Ca and Ge co-doped wurtzite GaN (12.5% and 12.5% of cation sites, respectively), stress-free, one Ga36Ca6Ge6N48 SQS, homogeneous ferroelectric reversal along the path through the layered-hexagonal nonpolar reference / r2SCAN+rVV10 (remark: not checked against measurements) / ΔE_sw (switching barrier) 398.8 meV per formula unit / reaction energy of polarization switching, E_final − E_initial, without dopant rearrangement -3.3 meV per formula unit / c-axis spontaneous polarization, half the polarization change on switching 127.7 μC/cm²
polar orthorhombic (Pca21) HfO2 with Mg on 6.25% of the cation sites and W on 6.25% of the cation sites, stress-free, one quasi-random Hf28Mg2W2O64 cell, uniform polarization reversal through the tetragonal structure / DFT-PBEsol (remark: not checked against measurements; the tetragonal structure is distorted) / ΔE_sw (switching barrier) 60.5 meV per formula unit / reaction energy of polarization switching, E_final − E_initial, without dopant rearrangement -3.2 meV per formula unit / c-axis spontaneous polarization, half the polarization change on switching 53.8 μC/cm²
Mg and Zr co-doped wurtzite GaN (8.33% and 8.33% of cation sites, respectively), (0001) film biaxially strained by +2%, one Ga40Mg4Zr4N48 SQS, P reversal in 48 f.u., lowest path found, path unconstrained / HSE06 on r2SCAN+rVV10 geometries (remark: not checked against measurements) / ΔE_sw (switching barrier) 87.0 meV per formula unit
Ca and Sn co-doped wurtzite AlN (25% and 25% of cation sites, respectively), stress-free, one Al24Ca12Sn12N48 SQS, homogeneous ferroelectric reversal along the path through the layered-hexagonal nonpolar reference / r2SCAN+rVV10 (remark: not checked against measurements) / ΔE_sw (switching barrier) 207.0 meV per formula unit / reaction energy of polarization switching, E_final − E_initial, without dopant rearrangement -3.4 meV per formula unit / c-axis spontaneous polarization, half the polarization change on switching 109.4 μC/cm²